r2SCAN+rVV10 run on non-crystalline Hf2Si2O5N2, reaction Hf-O + H2 → Hf-H + H-O of one molecule with one Hf-O bond, at one 1.96 Å bond picked for a low transition state, with the attacked Hf bonded to 4 O and 2 N, and the leaving O to 1 Si and 1 Hf at an angle of 131° to the bond, at the transition state (remark: a learned potential made the glass; the attacked bond doesn't fully break) finished: partial-Hessian imaginary frequency (remaining host atoms fixed) = 522 1/cm, leaving-group distance d(Hf–O_lg) at the attacked Hf = 2.14 Å, interatomic distance from the attacked Hf center to the attacking H of the reacting molecule = 2.02 Å, distance between the molecule's attacking and transferred hydrogen atoms = 1.16 Å, O(leaving)–H(transferred) distance = 1.12 Å
r2SCAN+rVV10 run on non-crystalline La2O3, reaction La-O + NH3 → La-NH2 + H-O of one molecule with one La-O bond, at one 2.34 Å bond picked as typical, with the attacked La bonded to 7 O, and the leaving O to 4 La at angles of 96°, 102° and 102° to the bond, at the transition state (remark: a learned potential made the glass; other bonds change too; the attacked bond doesn't fully break; a higher saddle may lie on the way) finished: partial-Hessian imaginary frequency (remaining host atoms fixed) = 581 1/cm, leaving-group distance d(La–O_lg) at the attacked La = 2.35 Å, La(attacked)–N(molecule) distance = 2.96 Å, N(molecule)–H(transferred) distance = 1.47 Å, O(leaving)–H(transferred) distance = 1.14 Å
r2SCAN+rVV10 run on densified form of amorphous SiO2, reaction Si-O + H2 → Si-H + H-O of one molecule with one Si-O bond, at one 1.65 Å bond picked for a low transition state, with the attacked Si bonded to 4 O, and the leaving O to 2 Si at an angle of 124° to the bond, at the transition state (remark: the glass is a bond-switching model) finished: partial-Hessian imaginary frequency (remaining host atoms fixed) = 1168 1/cm, leaving-group distance d(Si–O_lg) at the attacked Si = 1.90 Å, interatomic distance from the attacked Si center to the attacking H of the reacting molecule = 1.63 Å, distance between the molecule's attacking and transferred hydrogen atoms = 1.07 Å, O(leaving)–H(transferred) distance = 1.17 Å
r2SCAN+rVV10 run on amorphous SiOCN with 11% H (modelled as Si40O40N18C10H14), reaction Si-C + CH3OH → Si-OCH3 + H-C of one molecule with one Si-C bond, at one 1.88 Å bond picked as typical, with the attacked Si bonded to 2 O, 1 N and 1 C, and the leaving C to 2 H and 2 Si at angles of 106°, 106° and 129° to the bond, at the transition state (remark: the glass is a bond-switching model) finished: partial-Hessian imaginary frequency (remaining host atoms fixed) = 1022 1/cm, leaving-group distance d(Si–C_lg) at the attacked Si = 2.16 Å, Si(attacked)–O(molecule) distance = 1.83 Å, O(molecule)–H(transferred) distance = 1.15 Å, C(leaving)–H(transferred) distance = 1.42 Å